At the GGA-PBE level, the monoclinic Ru2PtNi(010) surface [C2/m] (film thickness 4.0 Å) shows a density of states within about 0.2 eV of the Fermi level of 2.147 states/eV per atom.